1. wurtzite gallium mononitride (#186), Sb$_{\mathrm{N}}$ defect, charge +2, spin 1, about C1 symmetry, nucleus: Ga with 3 N at 1.89 to 1.92 Å and 1 Sb at 2.47 Å, 2.47 Å from the atom with the most spin: DFT-HSE06 (remark: the ground state is unsure) quadrupole coupling eQVzz/h of ⁶⁹Ga 46.4 MHz, field-gradient asymmetry η 0.24, net spin on the atom (in its Voronoi cell) 0.068 electrons, net s spin on the atom (in its PAW sphere) -0.004 electrons, net p spin on the atom (in its PAW sphere) 0.027 electrons, net d spin on the atom (in its PAW sphere) 0.015 electrons
2. monoclinic gallium sesquioxide, N$_{\mathrm{i}}$ defect, charge +1, spin 1, about Cs symmetry, nucleus: Ga with 4 O at 1.79 to 2.01 Å, 2.69 Å from the atom with the most spin: DFT-HSE06 quadrupole coupling eQVzz/h of ⁶⁹Ga 74.0 MHz, field-gradient asymmetry η 0.02, net spin on the atom (in its Voronoi cell) 0.016 electrons, net s spin on the atom (in its PAW sphere) 0.003 electrons, net p spin on the atom (in its PAW sphere) 0.011 electrons, net d spin on the atom (in its PAW sphere) 0.007 electrons